Simulation summary

Task: estimate the r²SCAN+rVV10 shifted to the HSE06 gap result for C15H13N3O2 in P-1, #2.
Answer: lowest photon energy with direct absorption coefficient α_dir ≥ 1 μm⁻¹ 4.14 eV, theoretical absorption edge offset above E_g 0.15 eV, lowest photon energy with direct absorption coefficient α_dir ≥ 10 μm⁻¹ 4.26 eV, 589 nm absorption coefficient due to k-conserving transitions 0.00 per μm and photovoltaic efficiency limit of a 0.5 μm film from direct optical transitions 0.0 %

Task: estimate the r²SCAN+rVV10 shifted to the HSE06 gap result for C7H4N2O2Se in P2_1, #4.
Answer: lowest photon energy with direct absorption coefficient α_dir ≥ 1 μm⁻¹ 2.80 eV, theoretical absorption edge offset above E_g 0.11 eV, lowest photon energy with direct absorption coefficient α_dir ≥ 10 μm⁻¹ 2.81 eV, 589 nm absorption coefficient due to k-conserving transitions 0.00 per μm and photovoltaic efficiency limit of a 0.5 μm film from direct optical transitions 6.0 %